Compound & Space group & Method & Remark & E_form [eV atom⁻¹] \\
\hline
trigonal TiMo3Al2C2 & P3m1 & r2SCAN+rVV10 & doubtful: it includes the strain energy of another functional's geometry & -0.39 \\
HS & P63mc & r2SCAN+rVV10 & - & 0.29 \\
trigonal ordered InAs0.5Sb0.5 & P3m1 & MS2 & doubtful: it includes the strain energy of another functional's geometry & -0.13 \\
MgSnO2 & P42mc & r2SCAN+D3(BJ)-ATM & - & -1.91 \\
trigonal Zr2HfCN2 & P3m1 & GGA-PBE & - & -1.53 \\
Ga2TeSe & P3m1 & rev-vdW-DF2 & - & -0.42 \\
monoclinic NaAu7O4 & C2/m & GGA-PBE & - & -0.17 \\
Cs2KLiCl4 & P4mm & PBE+rVV10L & doubtful: it includes the strain energy of another functional's geometry & -1.95 \\
tetragonal ScNbO4 & P-4m2 & GGA-PBE & - & -2.96 \\
cubic K2ZnZrO4 & F-43m & SevenNet-0 (machine-learned potential) & - & -1.99 \\
Ga3AlP4 & P3m1 & GGA-PBEsol & - & -0.44 \\
cubic TiNi2Au & Fm-3m & GGA-PBEsol & - & -0.34 \\